With r²SCAN, we obtain for the (10-11) surface of YAlSi2 (P-3m1) (13.5 Å film) a surface energy of 1.44 J/m².
Calculations on GaIn₂Te₂Se(100) (Imm2) (4.2 Å film) with r²SCAN yield a surface energy of 0.28 J/m².
Calculations on Li₂KF₃(100) (I4/mmm) (5.6 Å film) with r2SCAN+D3(BJ) yield a surface energy of 0.65 J/m².
With r2SCAN+SOC, we obtain for the (11-20) surface of Zr2S3 (R-3) (9.2 Å film) (remark: doubtful: it includes the strain energy of another functional's geometry) a surface energy of 0.83 J/m².
Calculations on orthorhombic SnTi₃(010) (5.2 Å film) with GGA-PBEsol yield a surface energy of 1.75 J/m².
With SevenNet-0 (machine-learned potential), we obtain for Sn₄AuNi₂(112̄0) (R3̄m) (6.3 Å film) a surface energy of 0.57 J/m².
With GGA-PBEsol, we obtain for CdPd₂Dy₂(100) (P4/mbm) (3.8 Å film) a surface energy of 1.21 J/m².
With r2SCAN+SOC, we obtain for Pt₅V₄Nb(101) (P4/mmm) (10.7 Å film) (remark: doubtful: it includes the strain energy of another functional's geometry) a surface energy of 2.71 J/m².
Calculations on Cu₅Ag(110) (P4/mmm) (5.6 Å film) with GGA-PBEsol yield a surface energy of 1.60 J/m².
With BLYP, we obtain for MnW₂Ti(110) (F4̄3m) (8.6 Å film) (remark: doubtful: it includes the strain energy of another functional's geometry) a surface energy of 2.25 J/m².
With SCAN+rVV10, we obtain for Ti₂Zr₂HfN₅(010) (Immm) (8.9 Å film) (remark: doubtful: it includes the strain energy of another functional's geometry) a surface energy of 1.78 J/m².
With r²SCAN, we obtain for the (11-20) surface of Sc4Ru2ZnGa (R-3m) (4.6 Å film) a surface energy of 1.43 J/m².
With HSEsol, we obtain for Ga₂Ba₃Ge₂(010) (Immm) (12.4 Å film) (remark: doubtful: it includes the strain energy of another functional's geometry) a surface energy of 0.88 J/m².
Calculations on the (100) surface of BaH2TeO2F4 (Pmn21) (4.1 Å film) with SevenNet-0 (machine-learned potential) yield a surface energy of 0.23 J/m².
Calculations on AgW₅(100) (Cmmm) (9.1 Å film) with r2SCAN+SOC yield a surface energy of 2.82 J/m².
With HSE, we obtain for RhCr(110) (P4/mmm) (11.1 Å film) (remark: doubtful: it includes the strain energy of another functional's geometry) a surface energy of -2.01 J/m².
With PET-OMat-S (machine-learned potential), we obtain for Al₄InP₂As₃(010) (Cm) (6.0 Å film) a surface energy of 0.74 J/m².
Calculations on Al₅NiCoRu₃(110) (P4mm) (4.2 Å film) with GGA-PBEsol yield a surface energy of 2.48 J/m².
Calculations on the (10-11) surface of MgBe2P2 (P-3m1) (14.0 Å film) with r²SCAN yield a surface energy of 0.60 J/m².
With MACE-MPA-0 (machine-learned potential), we obtain for the (100) surface of YbNi2P2 (I4/mmm) (7.7 Å film) a surface energy of 1.38 J/m².
With HSE, we obtain for GaIr₂YCa(010) (Imm2) (8.6 Å film) (remark: doubtful: it includes the strain energy of another functional's geometry) a surface energy of 1.45 J/m².
Calculations on Ta₄CS₅(100) (C2/m) (14.6 Å film) with PET-OMAD-S (machine-learned potential) yield a surface energy of 0.32 J/m².
Calculations on the (100) surface of CaPdBi (Pnma) (11.1 Å film) with GGA-PBEsol yield a surface energy of 0.89 J/m².
Calculations on MnScSi(001) (P4/nmm) (13.3 Å film) with mBEEF (remark: doubtful: it includes the strain energy of another functional's geometry) yield a surface energy of 1.00 J/m².
Calculations on the (110) surface of TaCoAl2 (P4/mmm) (8.0 Å film) with HSE (remark: doubtful: it includes the strain energy of another functional's geometry) yield a surface energy of 1.72 J/m².
Calculations on AuPdPt₄(110) (P4/mmm) (7.9 Å film) with PET-MAD-S 1.6 (machine-learned potential) yield a surface energy of 1.78 J/m².
With SevenNet-0 (machine-learned potential), we obtain for AgAu₅(101̄0) (P6̄2m) (4.3 Å film) a surface energy of 0.91 J/m².
Calculations on the (001) surface of TaNb2Mo2Si10 (Fmmm) (11.4 Å film) with HSE (remark: doubtful: it includes the strain energy of another functional's geometry) yield a surface energy of 2.19 J/m².
Calculations on the (100) surface of YPd2Ga (Pnma) (10.9 Å film) with HISS (remark: doubtful: it includes the strain energy of another functional's geometry) yield a surface energy of 1.54 J/m².
Calculations on GaFrS₂(100) (C2/c) (10.3 Å film) with GGA-PBEsol yield a surface energy of 0.20 J/m².
With r²SCAN, we obtain for Al₃Fe₄Si(110) (P4/mmm) (6.0 Å film) (remark: doubtful: it includes the strain energy of another functional's geometry) a surface energy of 1.89 J/m².
With GGA-PBEsol, we obtain for full-Heusler Pd₂MgSb(110) (9.1 Å film) a surface energy of 0.83 J/m².